Simulation summary

ZnPt3Sc4 in P4/mmm, tetragonal, -1.6% biaxial strain in the (001) plane by SG4 → mean density of states in a window of roughly ±0.2 eV centred on EF 0.640 states/eV per atom, average in-plane stress (tensile positive) -3.142 GPa
ZrSeTe in P3m1, trigonal, +2.4% biaxial strain in the (0001) plane, other dimensions held by MGGAC → mean density of states in a window of roughly ±0.2 eV centred on EF 0.119 states/eV per atom